Simulation summary

crystal	space group	system	method	remark	only thermodynamically stable charge state [e]
Ga3AlP4	P-43m, no. 215	Y-for-Al substitution, alloy with an ordered atomic arrangement	r2SCAN with HSE06 band edges	-	0.00
PbZrO3	Pbam	interstitial Li	r2SCAN with HSE06 band edges	the carriers may be the host's own; a lower state may be missing; a further charge may be stable	1
GeSi3	P-4m2, no. 115	W-for-Ge substitution, alloy with an ordered atomic arrangement	DD-RSH-CAM	this method missed its lab check	0.00
rock-salt PbSe	-	Sn-for-Pb substitution	DD-RSH-CAM	this method missed its lab check	0.00